Simulation summary

compound  system  functional  remark  ground-state QTAIM charge of Ir [e]  Q_Bader of Ir (final state, incl. core-hole charge) [e]
bare Ir(111) surface  surface Ir atom (bonded to 9 Ir, and to C of the adsorbate; 0.1 Å above the adsorbate-free surface's top heavy atom) beside the adsorbed product of the step SiMe3* → SiMe2* + Me* (earlier: SiMe3(NMe2) dissociates at its bond to NMe2), coverage 0.98 per nm²  r²SCAN on r²SCAN+rVV10 geometries  the product may have lower forms  0.07  -0.11